Simulation summary

compound	symmetry	functional	net magnetic moment [μB per atom]
BaGaO<sub>6</sub>SrTa	F-43m	r²SCAN	0.00
CoZnGe	Imm2	r²SCAN	0.06
CrNbO<sub>6</sub>V	P4<sub>2</sub>nm	PBE+U	0.44
LiO<sub>4</sub>PRb<sub>2</sub>	Cmc2<sub>1</sub>	r²SCAN	0.00
VMoSi4	P4/mmm	r²SCAN	0.00
Br<sub>5</sub>Cs<sub>3</sub>Na<sub>2</sub>	Pmmm	r²SCAN	0.00
CaS<sub>2</sub>Sr	P-3m1	r²SCAN+rVV10	0.00
Cl<sub>2</sub>H<sub>2</sub>O	Cm	rev-vdW-DF2	0.00